DFT results

## Cr4 K3 O16 P1 (space group Cc)
DFT-r2SCAN results
electron effective mass: 21.00 m₀

## Ag2 Au3 Pd1 (space group Fddd)
DFT-r2SCAN results
real part of the dielectric function at 633 nm: -8.9
Im(ε) at 633 nm: 11

## CaAl3 (space group R-3m)
DFT-r2SCAN results
worst-axis ρ_0λ: 16.8 ×10⁻¹⁶ Ω m²

## Mn3Pd3Au2 (space group Cmmm)
DFT-r2SCAN results
Drude plasma energy ħΩ_p: 3.98 eV
root-mean-square Fermi velocity: 6.84 ×10⁵ m/s
interconnect figure of merit ρλ: 22.6 ×10⁻¹⁶ Ω m²
minimum plasma frequency: 3.68 eV
largest principal plasma frequency: 4.16 eV
resistivity scaling figure of merit ρλ for the best axis: 20.4 ×10⁻¹⁶ Ω m²

## Al7 Au4 Y3 (space group C2/m)
DFT-r2SCAN results
volume-specific absorption cross-section σ_abs/V of a small sphere in H₂O (400–700 nm): 17 μm²/μm³
volume-specific absorption cross-section σ_abs/V of a small sphere in H₂O (700–1350 nm): 4.6 μm²/μm³

## Na3 O7 Sc1 Si2 (space group Pnma)
DFT-r2SCAN results
hole eff. mass (c direction): 1.4 m₀
hole effective mass along a: 1.7 m₀
b-axis hole effective mass: 30 m₀

## Ca3 Sr4 Zn1 (space group P4/mmm)
DFT-r2SCAN results
N_4d(E_F) of Sr in states/(eV·Sr atom): 1.09
N_3d(E_F) of Ca in states/(eV·Ca atom): 0.74
N_3d(E_F) of Zn in states/(eV·Zn atom): 0.007

## Br6 Cs1 In2 Np1 (space group R3)
DFT-HSE06 results
theoretical direct gap E_g^dir: 3.63 eV

## Al2 Cu2 Pt1 Rh1 Ti2 (space group P-4m2)
DFT-r2SCAN results
single-crystal elastic constant C11: 277 GPa
single-crystal elastic constant C12: 96.1 GPa
single-crystal elastic constant C13: 165 GPa
single-crystal elastic constant C33: 208 GPa
single-crystal elastic constant C44: 85.5 GPa
single-crystal elastic constant C66: 21.3 GPa

## C8H16CuN2O5 (space group Pmmn)
r2SCAN+rVV10 shifted to the HSE06 gap results
refractive index n along [100] at λ = 589 nm: 1.72
index of refraction for b-polarized light (589 nm): 1.66
RI at 589 nm (along c): 1.68

## Cu1 Nb3 Pd1 (space group I4mm)
DFT-r2SCAN results
average interband ε₂ between 800 and 2500 nm: 44

## Al1 Mn6 V5 (space group Immm)
DFT-r2SCAN results
Drude plasma energy ħΩ_p: 3.26 eV
root-mean-square Fermi velocity: 3.38 ×10⁵ m/s
interconnect figure of merit ρλ: 17.7 ×10⁻¹⁶ Ω m²
minimum plasma frequency: 2.79 eV
largest principal plasma frequency: 3.48 eV
resistivity scaling figure of merit ρλ for the best axis: 16.2 ×10⁻¹⁶ Ω m²

## Zr2Cr3Mn (space group C2/m)
DFT-r2SCAN results
worst-axis ρ_0λ: 22.3 ×10⁻¹⁶ Ω m²
transport spin polarization: 8 %

## In1 N1 Sn1 Sr2 (space group P2_1/m)
r2SCAN+rVV10 results
volume-specific absorption cross-section σ_abs/V of a small sphere in H₂O (400–700 nm): 14 μm²/μm³
volume-specific absorption cross-section σ_abs/V of a small sphere in H₂O (700–1350 nm): 2.7 μm²/μm³

## F6 Sb1 Tl1 Zn1 (space group P3)
DFT-r2SCAN results
closest Zn–F contact distance: 1.97 Å
closest Sb–F contact distance: 2.05 Å
closest Tl–F contact distance: 2.65 Å

## Ca2Ir4InSn3 (space group P-4m2)
DFT-r2SCAN results
average Bader volume of Ca: 14.3 Å³
average Bader volume of Ir: 26.6 Å³
average Bader volume of In: 18.5 Å³
average Bader volume of Sn: 20.0 Å³

## Al1 Hf1 Mo1 (space group Pnma)
DFT-r2SCAN results
DOS at the Fermi level: 0.50 per eV per atom

## Sr2Pt3Cu (space group R-3m)
DFT-r2SCAN results
bare intraband plasma frequency ħω_p: 4.16 eV
minimum unscreened ħω_p over polarizations: 3.93 eV
lowest plasmon energy: 21.86 eV
localised surface plasmon Q factor (−ε_1/ε_2) for 633 nm light: 0.06
solar absorptance of an opaque sample: 43 %
daylight transmission at 10 nm thickness: 25 %

## Ga2 In1 Pt3 (space group P2_1/m)
DFT-r2SCAN results
N_5d(E_F) of Pt in states/(eV·Pt atom): 0.16
N_5s(E_F) of In in states/(eV·In atom): 0.069
N_5p(E_F) of In in states/(eV·In atom): 0.19
N_4s(E_F) of Ga in states/(eV·Ga atom): 0.053
N_4p(E_F) of Ga in states/(eV·Ga atom): 0.23

## Ag1 Cl4 Cu2 Li1 (space group I-42m)
DFT-HSE06 results
theoretical electronic band gap: 2.85 eV

## F5 Sr1 Ti1 (space group P2_1/c)
r2SCAN+U results
average Bader charge of Sr: 1.76 e
average Bader charge of Ti: 2.20 e
average Bader charge of F: -0.79 e

## Co1 Sb1 Y4 (space group P2_1/m)
DFT-r2SCAN results
DOS at the Fermi level (SOC included): 0.43 per eV per atom

## Ga2 Mg1 (space group Cmmm)
DFT-r2SCAN results
interband contribution to ε_2 at 0.5 eV: 152
interband contribution to ε_2 at 0.75 eV: 113
interband contribution to ε_2 at 1 eV: 78
interband contribution to ε_2 at 1.25 eV: 54
interband contribution to ε_2 at 1.5 eV: 38
interband contribution to ε_2 at 2 eV: 23

## SrMg4Ge2 (space group P42/mnm)
DFT-r2SCAN results
absolute value of the nuclear quadrupole coupling constant of magnesium: 3.42 MHz
maximum magnesium nuclear quadrupole resonance (NQR) frequency: 0.951 MHz
germanium electric field gradient (V_zz): 5.62 ×10²¹ V/m²
EFG asymmetry (Ge): 0.27
absolute value of the nuclear quadrupole coupling constant of germanium: 26.6 MHz
maximum germanium nuclear quadrupole resonance (NQR) frequency: 4.41 MHz

## natisite-type Na2TiGeO5
DFT-r2SCAN results
single-crystal elastic constant C11: 184 GPa
single-crystal elastic constant C12: 72.8 GPa
single-crystal elastic constant C13: 62.2 GPa
single-crystal elastic constant C33: 112 GPa
single-crystal elastic constant C44: 51.2 GPa
single-crystal elastic constant C66: 50.0 GPa

## Cu1 S1 Te1 Y1 (space group P2_1/c)
DFT-r2SCAN results
bulk modulus −V(∂P/∂V): 61.5 GPa

## As1 Cu8 Ge2 (space group Immm)
DFT-r2SCAN results
Cu 3d PDOS per atom integrated over occupied states: 9.8
Cu 3d-band center vs. E_F (occupied states): -3.43 eV
Ge 4s PDOS per atom integrated over occupied states: 1.6
Ge 4s-band center vs. E_F (occupied states): -9.58 eV
Ge 4p PDOS per atom integrated over occupied states: 3.6
Ge 4p-band center vs. E_F (occupied states): -4.24 eV

## Ag9 Ca2 La1 (space group R-3m)
DFT-r2SCAN results
smallest silver–silver separation d_min: 2.82 Å
closest Ca–Ag contact distance: 3.28 Å
closest La–Ag contact distance: 3.28 Å

## Al1 Ce1 K1 S4 (space group P2_1/m)
DFT-HSE06 results
theoretical direct gap E_g^dir: 1.32 eV
theoretical E_g^SOC: 1.23 eV

## La2 O9 Si1 Ti2 (space group C2/m)
DFT-r2SCAN results
silicon electric field gradient (V_zz): -2.78 ×10²¹ V/m²
EFG asymmetry (Si): 0.16

## Al1 Pd6 Sn2 (space group P-62m)
DFT-r2SCAN results
atomic volume: 16.2 Å^3/atom

## Ba3 Bi2 O9 Sc1 (space group P-3m1)
DFT-r2SCAN results
DOS at the Fermi level: 0.14 per eV per atom